DFT results

| Crystal | Case | Method | Remark | Initial-state In 1s core-level binding energy shift relative to the In average in the defect-free film [eV] | Defect-induced initial-state shift in the In 1s binding energy of the same atom [eV] |
|---|---|---|---|---|---|
| InGaZnO4 (amorphous) | In atom (with a share of the trapped electrons; neighbours O at 2.18, 2.27, 2.35 and 2.41 Å; nearest metal Zn at 2.74 Å; 1.62 Å from the defect) at an O vacancy (charge 0; the missing O was bonded to 1 In and 3 Zn; nearest metals In at 1.6 Å, Zn at 1.8 Å, Zn at 2.2 Å, Zn at 2.6 Å and In at 3.2 Å) | r2SCAN | not checked against measurements; a learned potential made the glass; with the core hole its sign may differ | 0.29 | 0.37 |